DFT-LDA predicts that InS (Fm-3m) (at 1.5 gigapascals) (remark: doubtful: it includes the strain energy of another functional's geometry) has an enthalpy relative to the I4/mmm phase of 65.66 meV/atom.
RPA@r²SCAN predicts that Co₂MoTi (P4/mmm) (at 10 gigapascals) has an enthalpy relative to the I4/mmm phase of 4.81 meV/atom.